Simulation summary

When Al substituting for Ge in RuGeS (Pmn21) (1 in 8) is calculated with DFT (PBE), the a is 2.972 Å, the lattice parameter b is 5.377 Å, the cell length c is 6.080 Å, the ⟨d⟩ from the doped site to its 4 NNs is 2.524 Å and the relative change in volume per atom is 0.173 %. When the (100) surface plane of LaSi2NbO8 (I-4m2, #119) (10.4 Å film) is calculated with HSE06@PBE, the computed lowest direct bandgap is 4.346 eV.